First-principles data

Compound & Space group & Theory & ΔE$_{f}$ [eV atom⁻¹] & experiment \\
\hline
GeBN$_{2}$Cl & Pca2$_{1}$, no. 29 & r2SCAN+rVV10 & -0.87 & - \\
IrPdZn$_{2}$S$_{5}$ & Pm, no. 6 & r2SCAN+rVV10 & -0.63 & - \\
Pd$_{5}$CoSi$_{3}$ & Amm2, no. 38 & r2SCAN meta-GGA & -0.58 & - \\
Pt4CuSb3 & Cmcm & r2SCAN+rVV10 & -0.35 & - \\
PbTiO3 & P2/c & r2SCANh & -2.50 & PbTiO3 (tetragonal, P4mm): formation enthalpy -1145.2 kJ/mol (298 K) \\
FeNdTe$_{3}$ & Pnma, no. 62 & r2SCAN+rVV10 & -0.85 & - \\
NiZnY$_{2}$Se$_{5}$ & C2/m, no. 12 & r2SCAN+rVV10 & -1.37 & - \\
CoZn$_{2}$F$_{6}$ & P$\bar{4}$2$_{1}$m, no. 113 & r2SCAN+U & -2.52 & - \\
VMn$_{2}$O$_{6}$ & P4$_{2}$/mnm, no. 136 & r2SCAN+U & -2.07 & - \\
Nb$_{2}$RuO$_{6}$ & R3, no. 146 & r2SCAN meta-GGA & -2.33 & - \\
CoLa$_{2}$SrO$_{6}$ & Pna2$_{1}$, no. 33 & r2SCAN+U & -2.85 & - \\
Fe$_{3}$O$_{5}$ & P2$_{1}$/c, no. 14 & r2SCAN+U & -1.46 & - \\
RbV2F6 & Imma & r2SCAN meta-GGA & -3.25 & - \\
RuCuO$_{5}$ & P$\bar{1}$, no. 2 & r2SCAN+rVV10 & -0.77 & - \\
HfCoYN$_{3}$ & C2/m, no. 12 & r2SCAN meta-GGA & -1.35 & - \\
AgCuFe2Se4 & I-4 & HSE06 hybrid DFT & -0.42 & - \\